compound; functional; C–H bond distance in the adsorbate [angstrom]; Rh–O bond distance in the adsorbate [angstrom]
RhO(CH2CHCH2) adsorbed on the Rh(100) surface; rev-vdW-DF2; 1.18; 1.93